First-principles data

Compound & Symmetry & Functional & Energy of formation [eV per atom] \\
\hline
HfTiLi2 & P4mm & PBEsol & 0.1 \\